r²SCAN+U+rVV10 shifted to the HSE06 gap run on Cl3Mo in P-31c, trigonal finished: E_onset (direct absorption, α = 1/μm) = 3.69 eV, calculated onset–gap separation (E_onset − E_gap) = 0.07 eV, E_onset (direct absorption, α = 10/μm) = 3.82 eV, linear absorption coefficient (direct transitions, 589 nm) = 0.00 per μm, maximum theoretical PV efficiency for a 0.5-micrometer-thick absorber (direct absorption only) = 0.6 %
r²SCAN shifted to the HSE06 gap run on Na2C2 in Immm finished: E_onset (direct absorption, α = 1/μm) = 5.05 eV, calculated onset–gap separation (E_onset − E_gap) = 0.26 eV, E_onset (direct absorption, α = 10/μm) = 6.19 eV, linear absorption coefficient (direct transitions, 589 nm) = 0.00 per μm, maximum theoretical PV efficiency for a 0.5-micrometer-thick absorber (direct absorption only) = 0.0 %
r²SCAN+rVV10 shifted to the HSE06 gap run on Ba3YInS6 in R-3c finished: E_onset (direct absorption, α = 1/μm) = 3.71 eV, calculated onset–gap separation (E_onset − E_gap) = 0.25 eV, E_onset (direct absorption, α = 10/μm) = 3.82 eV, linear absorption coefficient (direct transitions, 589 nm) = 0.00 per μm, maximum theoretical PV efficiency for a 0.5-micrometer-thick absorber (direct absorption only) = 0.5 %
r²SCAN shifted to the HSE06 gap run on F6MgTe in R-3, rhombohedral finished: E_onset (direct absorption, α = 1/μm) = 5.74 eV, calculated onset–gap separation (E_onset − E_gap) = 0.02 eV, E_onset (direct absorption, α = 10/μm) = 5.89 eV, linear absorption coefficient (direct transitions, 589 nm) = 0.00 per μm, maximum theoretical PV efficiency for a 0.5-micrometer-thick absorber (direct absorption only) = 0.0 %